Simulation summary

r2SCAN on HSE06 geometries run on wurtzite ZnO in No. 186, Li–S defect pair (Li_{Zn}–S_{O}), charge 0, spin 1/2, about Cs symmetry, nucleus: Zn with 3 O at 1.94 to 1.95 Å and 1 S at 2.28 Å, 2.28 Å from the atom with the most spin, mean of 2 alike (remark: this charge is never the stable one) finished: eQV_zz/h (⁶⁷Zn) = 13.8 MHz, atomic spin population (Voronoi partitioning) = 0.013 electrons
PBEsol on HSE06 geometries run on wurtzite AlN in P63mc, Ge on Al's site next to Zn on Al's site, charge -1, spin 1/2, about C1 symmetry, nucleus: Zn with 4 N at 2.01 to 2.06 Å, part of the defect, 3.24 Å from the atom with the most spin (remark: this charge is never the stable one) finished: eQV_zz/h (⁶⁷Zn) = 4.50 MHz, atomic spin population (Voronoi partitioning) = 0.001 electrons
r2SCAN on HSE06 geometries run on InGaZnO4 in P2/m, W on In's site next to Zn on Ga's site, Ga and Zn ordered in rows, charge 0, spin 1, on the In site with 6 O at a mean 2.19 Å, about Cs symmetry, nucleus: Zn with 4 O at 1.97 to 2.07 Å, part of the defect, 3.62 Å from the atom with the most spin (remark: sensitive to the k-mesh) finished: eQV_zz/h (⁶⁷Zn) = 7.94 MHz, atomic spin population (Voronoi partitioning) = 0.002 electrons
DD-PBE0 on HSE06 geometries run on β-Ga2O3 in C2/m, Li on Ga's site next to Zn on Ga's site, charge 0, spin 1/2, on the Ga site with 4 O at a mean 1.84 Å and the Ga site with 4 O at a mean 1.84 Å, about C1 symmetry, nucleus: Zn with 4 O at 1.87 to 2.13 Å, part of the defect, 3.2 Å from the atom with the most spin finished: eQV_zz/h (⁶⁷Zn) = 36.2 MHz, atomic spin population (Voronoi partitioning) = 0.000 electrons